First-principles data

[PBEsol ΔSCF on r2SCAN+rVV10 geometries] α-cristobalite SiO2(101) with 4.9 single silanols per nm², C atom (in C9H24HfN3; bonded to 3 H and N; one of 3 alike) of the adsorbed product of the step O-H* + Hf(NEtMe)4 → O-Hf(NEtMe)3* + HNEtMe, coverage 0.61 per nm² (remark: not checked against measurements; the product may have lower forms): core-level C 1s binding-energy shift (relative to C bonded to 3 H and N in gaseous Hf(NEtMe)4) = -0.22 eV